r²SCAN+rVV10 predicts that the 193Ir Mössbauer resonance in Tl3IrCl6 [P2_1/c, #14] has a δ(Ir) relative to metallic Ir of -2.00 mm/s.
DFT-r2SCAN gives the 193Ir Mössbauer resonance in ZrIrZn11 [C2/m, #12] a δ(Ir) relative to metallic Ir of -0.46 mm/s.
r²SCAN+rVV10 predicts that the 193Ir Mössbauer resonance in RbIrH2Cl8 [P-1, #2] has a δ(Ir) relative to metallic Ir of -0.34 mm/s.
DFT-r2SCAN gives the 193Ir Mössbauer resonance in K3LiIrO4 [C2/c, #15] a δ(Ir) relative to metallic Ir of 1.87 mm/s.
DFT-r2SCAN predicts that the 193Ir Mössbauer resonance in K2IrTa3O12 [R-3m, #166] has a δ(Ir) relative to metallic Ir of 1.38 mm/s.
DFT-r2SCAN predicts that the 193Ir Mössbauer spectrum of NbNi2Ir [P4/mmm] has a δ(Ir) relative to metallic Ir of 1.27 mm/s.
DFT-r2SCAN gives the 193Ir Mössbauer resonance in La2Rh3IrP4 [P-4m2, #115] a δ(Ir) relative to metallic Ir of -0.88 mm/s.
DFT-r2SCAN gives the 193Ir Mössbauer resonance in Fe7Ir [I4/mmm, #139] a δ(Ir) relative to metallic Ir of 0.83 mm/s.
DFT-r2SCAN predicts that the 193Ir Mössbauer resonance in MgNiIr [Imma, #74] has a δ(Ir) relative to metallic Ir of 1.39 mm/s.
DFT-r2SCAN gives the 193Ir Mössbauer resonance in BaRhIrSi2 [I-4m2, #119] a δ(Ir) relative to metallic Ir of 0.12 mm/s.
DFT-r2SCAN gives the 193Ir Mössbauer resonance in Sr2RhIrO8 [P-1, #2] a δ(Ir) relative to metallic Ir of 1.72 mm/s.
DFT-r2SCAN gives the 193Ir Mössbauer spectrum of TiMnIrGa [I-4m2] a δ(Ir) relative to metallic Ir of 0.63 mm/s.
DFT-r2SCAN gives the 193Ir Mössbauer resonance in WNiIr2 [Pmmm, #47] a δ(Ir) relative to metallic Ir of 0.78 mm/s.
DFT-r2SCAN predicts that the 193Ir Mössbauer resonance in RhIr2Zn [C2/m, #12] has a δ(Ir) relative to metallic Ir of 0.18 mm/s.
DFT-r2SCAN predicts that the 193Ir Mössbauer resonance in Y2IrO6 [P2_1/c, #14] has a δ(Ir) relative to metallic Ir of 1.07 mm/s.
DFT-r2SCAN predicts that the 193Ir Mössbauer resonance in K2GdIrO6 [Fm-3m, #225] has a δ(Ir) relative to metallic Ir of 1.64 mm/s and a QS(Ir) of 0.00 mm/s.